Computed values

Within DFT (PBE), the (100) surface of LaNbO₈Si₂ in I4̄m2, tetragonal (10.4 Å thick film) is found to have a mean distance to the nearest neighbour of 1.738 Å, a distance between the film's outermost nuclei of 9.292 Å and a shortest distance between two atoms of 1.597 Å.

Within DFT (PBE), Sc substituting for Zr in ZrSiC2 in P63mc (under +1% of biaxial strain in the (0001) plane (on the ordered crystal's own axes), 12.5% Sc) (remark: doubtful) is found to have a net spin moment of the cell of 0.010 μB and a largest spin moment on one atom of 0.001 μB.

Within r²SCAN+rVV10, BPTa₂ in R3̄m, rhombohedral is found to have a density of states within about 0.2 eV of the Fermi level of 0.354 states/eV per atom and a mean Fermi velocity of 4.755 10⁵ m/s.

SnBiSbTe4 in R3m was studied in DFT-LDA, where its shear modulus (Hill average) equals 27.42 GPa, its Young's modulus (Hill average) equals 67.74 GPa, its elastic constant C11 equals 85.76 GPa, its elastic constant C12 equals 20.72 GPa and its elastic constant C13 equals 29.83 GPa.

A (11-20) film of HgCdSe2 (about 9 Å thick, with S for the outermost Se) was studied in r²SCAN+D3(BJ), where its ionization potential equals 5.96 eV.

C₃NbTaTi in I4mm, tetragonal was studied in MACE-MPA-0 (machine-learned potential), where its shear modulus (Hill average) equals 208.3 GPa, its Young's modulus (Hill average) equals 514.4 GPa, its elastic constant C11 equals 591.5 GPa, its elastic constant C12 equals 235.4 GPa, its elastic constant C13 equals 146.3 GPa and its elastic constant C33 equals 668.2 GPa.

A neutral vacancy on the bismuth sublattice (V_{Bi}) (site 1 of 2) in Bi₄GeTe₇ in P3̄m1, trigonal (cell size N_atoms = 36) was studied in r2SCAN meta-GGA (remark: doubtful: the moment doesn't fit the electron count, so bands are partly filled on this k-mesh), where its net spin moment of the cell equals 1.203 μB and its largest spin moment on one atom equals 0.160 μB.

Within WC, a neutral C interstitial in delta-TiH2 in Fm-3m (48-atom cell) is found to have a density of states within about 0.4 eV of the Fermi level of 0.462 states/eV per atom.